Task: estimate the r2SCAN+rVV10 result for tungsten disulfide (space group P6₃/mmc) (2H polytype, [21̄1̄0] uniaxial tension, all other stress components zero) (remark: the structure may change to another form before the highest stress).
Answer: distance between the W-S neighbours that the load stretches most (at 20% tensile strain) 2.519 Å, distance between the W-S neighbours that the load stretches most (at 22.5% tensile strain) 2.534 Å and distance between the W-S neighbours that the load stretches most (at 25% tensile strain) 2.546 Å